Calculated properties

formula	symmetry	case	theory	remark	²⁷Al Fermi contact coupling A$_{iso}$ [MHz]	²⁷Al anisotropic hyperfine constant b (A∥ = a + 2b) [MHz]
α-Al2O3	R-3c	C on O's site next to Y on Al's site, charge 0, spin 1, about C1 symmetry, nucleus: Al with 5 O at 1.86 to 1.99 Å and 1 C at 1.96 Å, 1.96 Å from the atom with the most spin	r2SCAN on HSE06 geometries	the isotropic part lacks core polarization	14.3	4.40
wurtzite AlN	P6$_{3}$mc	hafnium dopant on an aluminum site (Hf$_\text{Al}$), charge 0, spin 1/2, about Cs symmetry, nucleus: Al with 4 N at 1.87 to 1.90 Å, 5.33 Å from the atom with the most spin, mean of 2 alike	hybrid DFT (HSE06)	the isotropic part lacks core polarization	24.3	1.19